First-principles data

| Crystal | System | Method | Remark | Result |
|---|---|---|---|---|
| amorphous Al₂O₃ with 7.2 OH/nm² | reaction [C5H7O2]* + Mo(C6H6)2 → [C5H7O2]Mo(C6H6)* + C6H6 at a full inhibitor layer of acetylacetone (enol) (bound by Hacac + OH* → C5H7O2* + H2O; 3.6 per nm²), supercell area of 1.11 nm² | rev-vdW-DF2//r²SCAN+rVV10 | not checked against measurements; from a constrained structure, not a true saddle; one patch of a glass that a learned potential made; the slab has a lower form; the top may be a constrained point on the way into the layer; the true top may be higher | activation barrier (from the adsorbed state) 1.96 eV |
| hydroxylated α-cristobalite SiO₂(101) (4.9 single silanols/nm²) | reaction O-H* + Ru(EtCp)2 → O-Ru(EtCp)* + EtCpH (Ru(EtCp)2 = bis(ethylcyclopentadienyl)ruthenium) at a full inhibitor layer of (dimethylamino)trimethylsilane (bound by SiMe3(NMe2) + H* → SiC3H9* + C2H7N; 2.5 per nm²), less one molecule per cell,, surface cell area 1.63 nm², p = 10 Pa | transition-state theory on optB88-vdW//r²SCAN+rVV10 | not checked against measurements; from a constrained structure, not a true saddle; the separated products may be too high; with estimated vibrations | log10 of the net rate per site in s⁻¹, ignoring competing reactions (150 °C) -18.6; log10 of the net rate per site in s⁻¹, ignoring competing reactions (250 °C) -15.6; log10 of the net rate per site in s⁻¹, ignoring competing reactions (350 °C) -13.6 |
| gas-phase dissociation Ta(NtBu)(OH)2 → Ta(OH)2 + NtBu | - | PBE0-D3(BJ)//ωB97X-D3(BJ) | not checked against measurements; a ground state's spin is unsure | bond dissociation energy at 0 K 5.73 eV |
| clean Pt(111) surface | one impact of a neutral 6.8 eV Xe atom, angle to normal: 45°, impact parameters: 1.09 Å and 1.00 Å (two top-layer Pt atoms), slab temperature: 0 K, depth origin: topmost host atom, positive downward | r²SCAN molecular dynamics | one trajectory, not a mean | gain in potential energy (at 118.5 fs) 3.09 eV; gain in potential energy (at 142 fs) 1.61 eV; gain in potential energy (at 200 fs) 1.68 eV; gain in potential energy (at 227.9 fs) 1.98 eV; gain in potential energy (at 255.7 fs) 1.72 eV; gain in potential energy (at 311.6 fs) 1.39 eV |